Within transition-state theory on ωB97M-V//r2SCAN+rVV10, the reaction O-Co(C5H5)* + H2S → O-Co(SH)* + CpH (co-reactant's ligand exchange; following O-H* + CoCp2 → O-Co(C5H5)* + CpH; the grafted Co is bonded to one O and one OH of the surface) on alpha-cristobalite SiO<sub>2</sub> (101) surface, single silanol coverage 4.9 /nm² (surface supercell of 1.63 nm²) (remark: r2SCAN+rVV10 missed its lab check on barriers; a higher saddle may lie on the way; a spin crossing wasn't calculated; its electronic state is in doubt; the reference surface isn't in its lowest form) is found to have a log10(rate/s⁻¹) per free site from the gas at 1 Torr, 100 °C of -4.8, a log10(rate/s⁻¹) per free site from the gas at 1 Torr, 200 °C of -3.5, a log10(rate/s⁻¹) per free site from the gas at 1 Torr, 300 °C of -2.7 and a log10(rate/s⁻¹) per free site from the gas at 1 Torr, 400 °C of -2.0.
The etch step (*Ge)2GeBr2 + HBr(g) → (*Ge)GeBr3 + *GeH (HBr breaking the Ge-Ge back bond; once the site has reacted with 1 HBr) on H-Ge(111) surface with each top Ge atom singly terminated (in-plane cell area of 1.25 nm²) was studied in transition-state theory on HSE06-D3(BJ)//r2SCAN+rVV10 with a ωB97M-V cluster correction (remark: r2SCAN+rVV10 missed its lab check on barriers), where its log10(r/s⁻¹) for barrier crossing per vacant site from the gas at 1 Torr and 25 °C equals -26.6, its log10(r/s⁻¹) for barrier crossing per vacant site from the gas at 1 Torr and 250 °C equals -13.7, its log10(r/s⁻¹) for barrier crossing per vacant site from the gas at 1 Torr and 600 °C equals -6.7, its decadic logarithm of the barrier-crossing rate constant in s⁻¹ from the adsorbed state at 25 °C equals -20.8, its decadic logarithm of the barrier-crossing rate constant in s⁻¹ from the adsorbed state at 250 °C equals -6.4 and its decadic logarithm of the barrier-crossing rate constant in s⁻¹ from the adsorbed state at 600 °C equals 1.4.
Within transition-state theory on HSE06-D3(BJ)//r2SCAN+rVV10 with a ωB97M-V cluster correction, the etch step (*Si)(*SiF)SiF2 + HCl(g) → (*Si)SiClF2 + *SiHF (HCl breaking the Si-Si chain bond; once the site has reacted with 1 F2) on F-Si(110) surface with each top Si atom singly terminated (in-plane cell area of 1.25 nm²) (remark: r2SCAN+rVV10 missed its lab check on barriers) is found to have a log10(r/s⁻¹) for barrier crossing per vacant site from the gas at 1 Torr and 25 °C of -25.7, a log10(r/s⁻¹) for barrier crossing per vacant site from the gas at 1 Torr and 250 °C of -13.6, a log10(r/s⁻¹) for barrier crossing per vacant site from the gas at 1 Torr and 600 °C of -7.0, a decadic logarithm of the barrier-crossing rate constant in s⁻¹ from the adsorbed state at 25 °C of -20.1 and a decadic logarithm of the barrier-crossing rate constant in s⁻¹ from the adsorbed state at 250 °C of -6.6.